Simulation summary

* IrO2 (P42/mnm), C trapped at a vacancy of O: r2SCAN+rVV10 on rescaled r2SCAN geometries (remark: not checked against measurements) log₁₀(N_vac/N_host) for a trapped C fraction of 0.5 at T = 100 °C -61.6, log₁₀(N_vac/N_host) for a trapped C fraction of 0.5 at T = 400 °C -34.0, log₁₀(N_vac/N_host) for a trapped C fraction of 0.5 at T = 800 °C -21.2